DFT results

crystal, space group, case, method, remark, result
GeSi3, P2/m, "neutral silicon vacancy defect (next to 2 Ge and 2 Si), supercell of 32 atoms, under silicon-rich conditions", DFT (PBEsol), -, energy of formation 2.7 eV
VW2SiGe5, Cm, -, DFT (r2SCAN), -, enthalpy of formation 0.0 eV per atom
(100) osmium disulfide surface, Pnnm, film thickness 18.0 Å, PET-MAD-S 1.6 (machine-learned potential), -, γ_surf 2.1 J m-2
Cd4S2TeSe, Pm, -, DFT (r2SCAN), doubtful, harmonic average of the effective mass of holes over crystal directions 0.535 m_0
(11-20) PbSiC2 surface, P63mc, film thickness 5.1 Å, DFT (PBE), -, VBM depth below vacuum 4.5 eV
ScCuTe2, P3m1, "(11-20) surface, 8.5 Å film", DFT (PBE), -, γ_surf 0.4 J m-2
BiSbAsPO10, P1, -, hybrid DFT (HSE06), doubtful: it includes the strain energy of another functional's geometry, alloy formation enthalpy from the P-1 parent compounds BiSbAs2O10 and BiSbP2O10 6.981 meV per atom
In6Al12CN17, Cm, -, hybrid DFT (HSE06), -, largest atomic spin magnetic moment 0.352 μB
(100) alpha-magnesium hydride surface, -, film thickness 13.5 Å, DFT (PBE), -, γ_surf 0.5 J m-2
NiAgCu4, Cm, "(010) surface, 3.7 Å film", RPBE, doubtful, DOS near EF (about ±0.2 eV) 0.449 states/eV per atom
MgZnSe2, -, "(11-20)-oriented film, thickness ≈ 8 Å, indexed as {110} in the underlying cubic cell", PW91, -, VBM depth below vacuum 6.0 eV
PdAu3, I4/mmm, "(100) surface, 6.1 Å film", WC, -, DOS near EF (about ±0.2 eV) 0.342 states/eV per atom
Cs2MnS2, Ibam, "sulfur-site phosphorus, x_P = 25%", DFT (r2SCAN), -, total spin moment per cell 9 μB; largest atomic spin magnetic moment 3.964 μB
(010) IrMoO5 surface, Amm2, film thickness 5.9 Å, DFT (PBE), -, average distance from each atom to its closest neighbor 1.892 Å; slab thickness between the outermost nuclei 4.865 Å; minimum atomic pair distance r_min 1.826 Å
Fe2PCl, -, "phosphorus-site silicon in a sheet, x_Si = 11.1%", DFT (LDA), "doubtful: differences from other cells or methods may come from unequal k-meshes, smearings or other settings", total spin moment per cell 37.72 μB; largest atomic spin magnetic moment 2.027 μB
Hf3ZrO8, I-42m, "neutral O vacancy (4-fold site), 24-atom cell, from the pure elements", DFT (PBEsol), -, energy of formation 6.3 eV